Calculated properties

MnCoTi₂O₆ [R3]
functional: DFT-PBEsol
remark: not the ground state
heat of formation: -2.3 eV/atom

cadmium metasilicate (CdSiO₃) [C2/m]
functional: PBE+D3(BJ)
heat of formation: -2.1 eV/atom
measured: CdSiO3 (monoclinic, P21/c): formation enthalpy -1189 kJ/mol, or -2.465 eV/atom (298 K)

TaHf5CN5 [P3m1]
functional: DFT (r2SCAN)
heat of formation: -1.6 eV/atom

CuNi₂O₃ [C2/m]
functional: DFT (r2SCAN)
remark: doubtful: it includes the strain energy of another functional's geometry
heat of formation: -1.0 eV/atom

Nb₂CoGaS₂ [Pm]
functional: PET-OMat-S (machine-learned potential)
heat of formation: -0.6 eV/atom

SnSiO₄ [C2]
functional: DFT-PBE
heat of formation: -2.0 eV/atom

AgPb₄Se₄S₄ [R3m]
functional: DFT-PBE
heat of formation: -0.1 eV/atom

Sr₂AsVO₆ [P4/mmm]
functional: DFT-PBEsol
heat of formation: -2.4 eV/atom

TaTi2Al6 [C222]
functional: MACE-MPA-0 (machine-learned potential)
heat of formation: -0.2 eV/atom

wurtzite CdTe [P63mc], started as wurtzite
functional: DFT-PBEsol
heat of formation: -0.4 eV/atom
measured: CdTe (F-43m): formation enthalpy -92.47 kJ/mol

Pd₃Nb₂Te₈ [Pbam]
functional: optB88-vdW
heat of formation: -0.4 eV/atom

Li2PdO2 [C2/c]
functional: DFT-PBE
heat of formation: -1.1 eV/atom

titanium orthosilicate (TiSiO₄) [Cmmm]
functional: DFT-PBE
heat of formation: -2.8 eV/atom

KSrHfBiO₆ [P4/nmm]
functional: SevenNet-0 (machine-learned potential)
heat of formation: -2.2 eV/atom

CuPt-ordered Ga₂AsSb [R3m]
functional: DFT-PBE
heat of formation: -0.2 eV/atom

CoTiAl [I4mm]
functional: DFT-PBEsol
heat of formation: -0.5 eV/atom

Mn₂SeTe [P6̄m2]
functional: AM05
remark: doubtful: it includes the strain energy of another functional's geometry
heat of formation: -0.2 eV/atom

yttrium orthoaluminate (YAlO₃) [Imma]
functional: DFT (r2SCAN)
heat of formation: -3.7 eV/atom
measured: YAlO3 (perovskite, Pnma): formation enthalpy -1813.4 kJ/mol (298 K)

WSiC₂ [R3m]
functional: DFT-PBEsol
heat of formation: 0.3 eV/atom

PtAgRh₃ [R3m]
functional: DFT-PBE
heat of formation: 0.1 eV/atom

Sn₂Si₂CGe₃ [R3m]
functional: DFT-PBE
remark: doubtful: it includes the strain energy of another functional's geometry
heat of formation: 0.3 eV/atom

SnBiSbSe₄ [I4̄m2]
functional: DFT (LDA)
heat of formation: -0.2 eV/atom

ZnCdSn₂O₆ [R3]
functional: DFT (r2SCAN)
remark: doubtful: it includes the strain energy of another functional's geometry
heat of formation: -1.7 eV/atom

Sc₂RuFeO₆ [C2/m]
functional: DFT-PBEsol
remark: doubtful
heat of formation: -1.9 eV/atom

MgZn₄S₅ [R3m]
functional: MACE-MPA-0 (machine-learned potential)
heat of formation: -0.9 eV/atom

TiWO₅ [Pm]
functional: DFT-PBE
remark: doubtful: it includes the strain energy of another functional's geometry
heat of formation: -2.4 eV/atom

MgCdZnO₃ [P3̄m1], P3̄m1 ordering, 0% unlike pairs
functional: DFT-PBEsol
heat of formation: -1.7 eV/atom

Bi₄SbO₄I [C2/m]
functional: DFT (r2SCAN)
heat of formation: -0.9 eV/atom

calcium orthostannate (Ca₂SnO₄) [Pbam]
functional: DFT (r2SCAN)
heat of formation: -2.8 eV/atom

Hf2ZrMoN4 [P-6m2], P-6m2 order with 0% unlike pairs
functional: DFT (LDA)
remark: doubtful: it includes the strain energy of another functional's geometry
heat of formation: -1.5 eV/atom

ZnGeN2 [P-6m2]
functional: DFT (LDA)
remark: doubtful: it relaxed to a cell whose proportions differ from the given one's by over 8%
heat of formation: 0.4 eV/atom

Rh₅Ni [P6̄m2]
functional: DFT-PBE
heat of formation: 0.1 eV/atom